DFT results

Calculations on CaMnAs (P4/nmm) with rVV10 yield a magnetic moment per atom of 0.7 Bohr magnetons per atom.
With PBEsol, we obtain for BaFe2PAs (I4mm) (uniaxial strain ∥ [100]: -0.75%) a density of states within about 0.2 eV of the Fermi energy of 0.591 states/eV per atom, an E_strained − E_unstrained of 0.443 meV atom⁻¹ and an axial stress under uniaxial loading (tensile positive) of -1.038 GPa.
Calculations on Ag2In5Al (I4/mmm) with MACE-MPA-0 (machine-learned potential) yield an incompressibility of 47 GPa.
Calculations on BeZnS2 (I-42d) with SG4 (remark: without LO-TO splitting) yield a highest phonon wavenumber at q = 0 (without LO–TO splitting) of 576 1/cm.